Computed values

Task: estimate the r²SCAN result for an O interstitial in hafnium germanide Hf<sub>3</sub>Ge (P4<sub>2</sub>/n).
Answer: O binding energy (one added atom) 4.87 eV, relaxation volume Ω<sub>rel</sub> of an interstitial oxygen atom 4.8 Å3 and Δμ<sub>tot</sub> of the cell upon incorporation of a single O atom 0.00 Bohr magnetons

Q: What does r²SCAN give for an O interstitial in LaMgGeSi (I4<sub>1</sub>/amd)?
A: The O binding energy (one added atom) is 5.16 eV, the relaxation volume Ω<sub>rel</sub> of an interstitial oxygen atom is -1.2 Å3 and the Δμ<sub>tot</sub> of the cell upon incorporation of a single O atom is 0.00 Bohr magnetons.

Task: estimate the r²SCAN result for an O interstitial in HfGa<sub>2</sub> intermetallic (I4<sub>1</sub>/amd).
Answer: O binding energy (one added atom) 2.32 eV, relaxation volume Ω<sub>rel</sub> of an interstitial oxygen atom 13.9 Å3 and Δμ<sub>tot</sub> of the cell upon incorporation of a single O atom 0.00 Bohr magnetons